## Pt3Au (R-3m), neutral B interstitial, 36-atom cell, Pt-rich
DFT (r2SCAN) results
formation energy E_f: -0.54 eV

## BaCaAs2 (P-6m2), (11-20) surface, 9.4 Å film
hybrid DFT (HSE06) results
surface energy per unit area: 0.77 J m-2

## Nb₈Ru₃IrCo₁₂ (R-3m)
SevenNet-l3i5 (machine-learned potential) results
bulk elastic modulus: 221 GPa

## Zr₃PdAu₂Zn₃ (P-62m), (10-10) surface, 6.4 Å slab
hybrid DFT (HSE06) results
calculated band gap: 0.00 eV

## MnPd3Pt2 (C2)
hybrid DFT (HSE06) results
remark: not the ground state
near-Fermi-level density of states (DOS, window half-width ≈ 0.4 eV): 0.507 states/eV per atom
spin polarisation of the electronic states near the Fermi level: -36.54 %
largest single-site spin moment (m_max): 4.460 μ_B
E_mix (ref. MnPt₅ and MnPd₅, both C2/m): -33.74 meV/atom

## NaAgN₂O₄ (Fdd2), neutral missing N atom (site 2 of 2), 32-atom simulation cell
hybrid DFT (HSE06) results
calculated largest energy gap near the Fermi level: 2.522 eV
calculated electronic gap between occupied and empty levels: 2.522 eV
net spin magnetisation per cell: 1 μ_B
largest single-site spin moment (m_max): 0.437 μ_B

## Zr₂AuC (P6₃/mmc), neutral missing C atom, 32-atom simulation cell
OFR2 results
near-Fermi-level density of states (DOS, window half-width ≈ 0.4 eV): 0.714 states/eV per atom

## Ga₂Al₃PAs₄ (R3m), (11-20) surface, 6.0 Å slab
DFT-PBEsol results
surface energy per unit area: 0.83 J m-2

## YCoGe (P4/nmm), Ce replacing Y, 1 out of 8
DFT-PBEsol results
near-Fermi-level density of states (DOS, window half-width ≈ 0.4 eV): 1.061 states/eV per atom
spin polarisation of the electronic states near the Fermi level: 11.27 %
net spin magnetisation per cell: 2.85 μ_B
largest single-site spin moment (m_max): 0.456 μ_B

## wolframite InTaO4 (P2/c), Pt substituting for Ta, 1 in 4
HSEsol results
calculated largest energy gap near the Fermi level: 2.395 eV
calculated electronic gap between occupied and empty levels: 1.284 eV
net spin magnetisation per cell: 1 μ_B
largest single-site spin moment (m_max): 0.352 μ_B

## Fe10B4GaGe (I422)
MVS results
magnetization M: 1.54 μB per atom

## Hf6AgSb2 (P-62m), (10-10) surface, 13.3 Å film
DFT-PBEsol results
vacuum work function: 4.06 eV

## L12 FePd₃, (311) surface, 4.6 Å slab
DFT (r2SCAN) results
magnetization M: 1.13 μB per atom

## Hf₆Ti₆TeS₁₁Se₁₂ (P31m)
HSEsol results
calculated largest energy gap near the Fermi level: 0.424 eV
calculated electronic gap between occupied and empty levels: 0.424 eV

## CaAg₂SiSe₄ (I222)
SevenNet-0 (machine-learned potential) results
ΔE_f: -0.71 eV atom⁻¹

## TaTe3 (P21/m), sheet, 1 layer
r2SCAN+D3(BJ) results
calculated band gap: 0.00 eV